First-principles data

NH2/NH-terminated β-Si3N4(0001) with 6.0 NH2 nm⁻² and 6.0 NH nm⁻², C atom (in C5H7O2, which has no bond to the surface; bonded to 3 H and C; one of 2 alike) of reacted acetylacetone (enol) (split into C5H7O2 (with no bond to the surface) and H (on N)), coverage 0.67 per nm² / HSE06 ΔSCF on r2SCAN+rVV10 geometries (remark: its lab check passed, but had no case like this; other products may be lower) / E_B(C 1s) (adsorbate-free surface E_vac = 0, calibrated to one experimental line) 288.95 eV
gaseous triisopropylgallium (Ga(iPr)3), C atom (bonded to H, 2 C and Ga; one of 3 alike), isolated molecule / RPBE ΔSCF on r2SCAN+rVV10 geometries (remark: its lab check passed, but lacked some of these elements) / C 1s core-electron binding energy (CEBE) relative to vacuum after calibration to a single measured line 289.40 eV / carbon 1s core-electron binding energy shift (ΔCEBE) from C bonded to 4 H in gaseous CH4 -1.44 eV